Simulation summary

1. Ba2YPaO6 (Fm-3m, #225), under 10 GPa pressure: r²SCAN volume 15.9 Å3/atom
2. In2SeS (P-6m2, #187), +3% (0001) biaxial strain: PET-MAD-S 1.6+D3(BJ) (machine-learned potential) volume 28.9 Å3/atom